DD-RSH-CAM run on Al7 Ga1 N8 (Cm, No. 8), iridium incorporated on the aluminum sublattice (Ir_Al), an ordered alloy, on the 4b site with 4 N neighbours at a mean 1.89 Å finished: shortest Ir–N bond length, q = -1 = 2.13 Å, Δr(Ir) from the lattice site, q = -1 = 0.09 Å, shortest Ir–N bond length, q = -2 = 2.00 Å, Δr(Ir) from the lattice site, q = -2 = 0.41 Å, shortest Ir–N bond length, q = -3 = 2.08 Å, Δr(Ir) from the lattice site, q = -3 = 0.57 Å